Calculated properties

Compound	Space group	Case	Theory	Remark	Result
Al3AgNi2	P3m1, No. 156	neutral Ni vacancy defect (Vac_Ni) (6-fold site), 24-atom supercell, referenced to the pure elements	mBEEF	doubtful: it includes the strain energy of another functional's geometry	formation enthalpy 1.72 eV
Ir4BaGe6	I-42m, No. 121	neutral Ge vacancy defect (Vac_Ge) (site 1 of 2), 33 atoms per supercell	r²SCAN+SOC	-	electronic density of states near the Fermi level (within about 0.4 eV) 0.264 states/eV per atom
Zn2SiF8	C2/m	-	r2SCAN	-	a-axis length 8.735 angstrom; lattice parameter b 6.462 angstrom; c-axis lattice parameter 4.206 angstrom; mass per unit volume 4.349 g/cm^3; average nearest-neighbor distance 1.803 angstrom; β (conventional cell) 90.60 degrees
ZrTa4C3	P63/mmc	-	WC	-	formation energy from the elements -0.56 eV atom⁻¹
BiLi2NaO4	Fmmm, No. 69	-	HSE06	-	calculated electronic band gap 2.47 eV
PtMnSeS3	Pm, No. 6	-	SCAN+rVV10	not the ground state	atomic volume 19.4 Å³ per atom
Ti2ZrScP2	I4mm, No. 107	-	MACE-MPA-0 (machine-learned potential)	-	G_Hill 79.67 GPa; E_Hill 201.3 GPa; elastic tensor component C11 203.1 GPa; elastic tensor component C12 115.2 GPa; elastic tensor component C13 91.45 GPa; elastic tensor component C33 276.9 GPa
ordered Ga0.5Al0.5P0.75As0.25	Pm, No. 6	neutral Ga antisite on the Al site (Ga_Al) (next to 2 As and 2 P), 32 atoms per supercell	HISS	-	calculated largest energy gap near the Fermi level 2.351 eV; calculated HOMO-LUMO energy gap ΔE_HL 2.351 eV
Al5Ga2Sb7	I-4m2, No. 119	neutral Sb vacancy defect (Vac_Sb) (site 1 of 4), 28-atom supercell, referenced to the pure elements	PBEsol	-	formation enthalpy 2.60 eV
La2Pt2In	P4/mbm	-	r²SCAN-L	-	589 nm reflectivity 47.16 %; 589 nm refractive index 2.644; extinction coefficient k at 589 nm 2.596; 193 nm refractive index 1.159; extinction coefficient k at 193 nm 2.160
MgCaP2Te3Se3	P1, No. 1	-	rev-vdW-DF2	doubtful	electron effective mass 0.59 m_e
AlCuNi2	I4/mmm, No. 139	Al-site Ge (Ge_Al), 1-in-8 replacement	r²SCAN+SOC	-	electronic density of states near the Fermi level (within about 0.4 eV) 0.381 states/eV per atom
MoW2TaN4	P-6m2, No. 187	N-site O (O_N) (next to 3 Mo and 3 W), 1-in-16 replacement	r2SCAN	-	electronic density of states near the Fermi level (within about 0.4 eV) 0.328 states/eV per atom
SnZnPSb	Cc, No. 9	-	PET-MAD-S 1.6 (machine-learned potential)	-	G_Hill 31.08 GPa; E_Hill 78.47 GPa; Poisson's ratio (Hill) 0.263; polycrystalline longitudinal sound velocity 4.290 km s⁻¹; isotropic aggregate V_S 2.434 km s⁻¹; Θ_D (elastic) 269.7 K
SnYLa2N	P2/m, No. 10	Y-site Sc (Sc_Y), 1-in-6 replacement	r2SCAN	-	electronic density of states near the Fermi level (within about 0.4 eV) 0.711 states/eV per atom
Sr2CN2F2(11-20) surface	P-3m1, No. 164	film 10.0 angstroms in thickness	optB88-vdW	-	electron affinity χ 1.50 eV